| formula | symmetry | system | method | remark | result | experiment |
|---|---|---|---|---|---|---|
| WMoS3Te | P3m1 | - | PBE+D3(BJ) | - | unit-cell parameter a 3.232 angstrom; unit-cell parameter c 12.45 angstrom; calculated density 7.427 g/cm^3; average nearest-neighbor distance 2.462 angstrom; shortest S–neighbor distance in the first coordination shell 2.407 angstrom; maximum distance from S to its first-shell neighbors 2.421 angstrom | - |
| ordered TiSe1.5S0.5 | - | two-dimensional crystal | PBE | - | unit-cell parameter a 3.456 angstrom; unit cell dimension b 5.978 angstrom; average nearest-neighbor distance 2.501 angstrom; thickness between the outermost atoms 3.284 angstrom; shortest Ti–neighbor distance in the first coordination shell 2.423 angstrom; maximum distance from Ti to its first-shell neighbors 2.627 angstrom | - |
| WCrS2Se2 | P3m1 | - | rev-vdW-DF2 | - | unit-cell parameter a 3.181 angstrom; unit-cell parameter c 12.58 angstrom; calculated density 6.901 g/cm^3; average nearest-neighbor distance 2.403 angstrom; shortest S–neighbor distance in the first coordination shell 2.315 angstrom; maximum distance from S to its first-shell neighbors 2.412 angstrom | - |
| MnCdGa4 | I4/mcm | - | PBE | - | unit-cell parameter a 6.318 angstrom; unit-cell parameter c 11.10 angstrom | - |
| Mo3O | P-31c | - | PBEsol | - | unit-cell parameter a 4.981 angstrom; unit-cell parameter c 9.740 angstrom; calculated density 9.642 g/cm^3; average nearest-neighbor distance 2.155 angstrom; shortest O–neighbor distance in the first coordination shell 2.150 angstrom; maximum distance from O to its first-shell neighbors 2.193 angstrom | - |
| MgCdSTe | P3m1 | ε_biax = +2% in the (0001) plane | PBE | - | unit-cell parameter a 4.471 angstrom; unit-cell parameter c 7.012 angstrom; calculated density 4.055 g/cm^3; average nearest-neighbor distance 2.589 angstrom; shortest S–neighbor distance in the first coordination shell 2.453 angstrom; maximum distance from S to its first-shell neighbors 2.672 angstrom | - |
| PdPtTe2 | C2/m | - | PBE+D3(BJ) | - | unit-cell parameter a 13.11 angstrom; unit cell dimension b 3.988 angstrom; unit-cell parameter c 6.885 angstrom; calculated density 10.43 g/cm^3; average nearest-neighbor distance 2.603 angstrom; angle β between the conventional lattice vectors a and c 100.0 deg | - |
| Cd4HgZnS6 | Cm | - | PBE | - | unit-cell parameter a 18.11 angstrom; unit cell dimension b 4.135 angstrom; unit-cell parameter c 8.291 angstrom; calculated density 4.993 g/cm^3; average nearest-neighbor distance 2.499 angstrom; angle β between the conventional lattice vectors a and c 103.3 deg | - |
| PbCdTe2 | R-3m | - | PBE | - | unit-cell parameter a 4.480 angstrom; unit-cell parameter c 21.87 angstrom; calculated density 7.531 g/cm^3; average nearest-neighbor distance 3.121 angstrom | - |
| BaNb5VO16 | Amm2 | - | PBE+U | - | unit-cell parameter a 3.881 angstrom; unit cell dimension b 10.55 angstrom; unit-cell parameter c 15.19 angstrom | - |
| rutile-type CoF2 | - | ε_biax = -1.2% in the (001) plane | r2SCAN | - | unit-cell parameter a 4.602 angstrom; unit-cell parameter c 3.221 angstrom; calculated density 4.718 g/cm^3; average nearest-neighbor distance 1.982 angstrom; shortest Co–neighbor distance in the first coordination shell 1.982 angstrom; maximum distance from Co to its first-shell neighbors 2.053 angstrom | unstrained CoF2 (P42/mnm): density = 4.46 g/cm³ (298 K); unstrained CoF2 (rutile, P42/mnm): a = 4.7, c = 3.18 Å |
| MgZn4CdO6 | P3m1 | +0.8% biaxial strain in the (0001) plane | PBE | - | unit-cell parameter a 3.356 angstrom; unit-cell parameter c 16.12 angstrom; calculated density 5.220 g/cm^3; average nearest-neighbor distance 2.012 angstrom; shortest Zn–neighbor distance in the first coordination shell 1.983 angstrom; maximum distance from Zn to its first-shell neighbors 2.032 angstrom | - |
| PbCdSe2 | R-3m | ε_biax = -1.5% in the (0001) plane | r2SCAN | - | unit-cell parameter a 4.122 angstrom; unit-cell parameter c 41.80 angstrom; calculated density 7.734 g/cm^3; average nearest-neighbor distance 2.922 angstrom; shortest Se–neighbor distance in the first coordination shell 2.847 angstrom; maximum distance from Se to its first-shell neighbors 3.052 angstrom | - |
| MgGeSb2 | Pna2_1 | ε_biax = -1% in the (001) plane | PBEsol | - | unit-cell parameter a 7.529 angstrom; unit cell dimension b 8.922 angstrom; unit-cell parameter c 7.342 angstrom; calculated density 4.585 g/cm^3; average nearest-neighbor distance 2.665 angstrom; shortest Ge–neighbor distance in the first coordination shell 2.622 angstrom | - |
| Sr2TiMnO6 | Fm-3m | - | PBEsol | not the ground state | unit-cell parameter a 7.665 angstrom; calculated density 5.516 g/cm^3; average nearest-neighbor distance 2.058 angstrom | - |
| Mn2Sb2O5 | P-3m1 | at 1.5 gigapascals | rev-vdW-DF2 | - | unit-cell parameter a 3.337 angstrom; unit-cell parameter c 12.46 angstrom; calculated density 5.991 g/cm^3; average nearest-neighbor distance 2.206 angstrom; shortest Sb–neighbor distance in the first coordination shell 2.183 angstrom; maximum distance from Sb to its first-shell neighbors 2.183 angstrom | - |